Formula & Symmetry & Case & Functional & Average DOS within approximately ±0.2 eV of the Fermi level [states/eV per atom] \\
\hline
AgTe₆Ti₃ (112̄0) surface & R3̄ & 13.1 Å film & HSEsol & 0.328 \\